DFT results

At the r²SCAN+rVV10 level, a freestanding Hf0.5Zr0.5O2 membrane with (101) faces and 8 cation layers, derived from the polar oIII polymorph (Pca2_1) (polar c axis, layer-by-layer Hf/Zr ordering, 4 adsorbed H2O per face per 37 Å² surface unit cell) (remark: not checked against measurements; it may have no barrier to the lower form; some molecules are loosely bound and turn easily; sensitive to the arrangement of H; only metastable) shows a vacuum level difference between the polar faces (positive minus negative) of -2.24 eV and an IE shift vs. bare film (from bulk Ev, avg. of both faces) of -1.13 eV.